Simulation summary

| Crystal | Space group | Case | Theory | Remark | Result | experimental value |
|---|---|---|---|---|---|---|
| Al₃C | R-3m, No. 166 | - | AM05 | - | resistivity times mean free path, ρλ (in the basal plane) 10.33 10⁻¹⁶ Ω m²; resistivity times mean free path, ρλ (along c) 13.99 10⁻¹⁶ Ω m² | - |
| Mg₈Cu₂AlZn | P422, No. 89 | -0.5% [001] uniaxial strain | DFT (PBEsol) | - | density of states within about 0.4 eV of the Fermi level 0.367 states/eV per atom; energy relative to the unstrained cell 0.204 meV/atom; uniaxial stress, positive in tension -0.344 GPa | - |
| LiRuF₆ | P312, No. 149 | (0001) in-plane biaxial strain of +1.2% | DFT (PBEsol) | - | lowest optical phonon at the zone centre (negative if imaginary) 114.1 cm⁻¹ | - |
| Cu₂SnS₃ | Cmc2₁, No. 36 | - | MACE-MPA-0 (machine-learned potential) | - | formation energy -0.33 eV/atom | Cu2SnS3 (phase not stated): formation enthalpy = -263.79 kJ/mol (298 K, from measured reaction enthalpy plus reference data) |
| Be₂Cl₃I | Cm, No. 8 | - | rVV10 | - | mean electron effective mass 0.42 m_e | - |
| TeO₂ | Fdd2, No. 43 | +1% [010] uniaxial strain | SOGGA | doubtful: it relaxed to a cell whose proportions differ from the given one's by over 8% | energy relative to the unstrained cell 0.463 meV/atom; uniaxial stress, positive in tension 1.033 GPa | - |
| KMgRhCl₆ | P312, No. 149 | - | N12-SX | - | theoretical band gap 3.69 eV | - |
| TaPd2Cu | I4/mmm | - | r2SCAN meta-GGA | doubtful | Drude plasma energy (along c) 2.407 eV | - |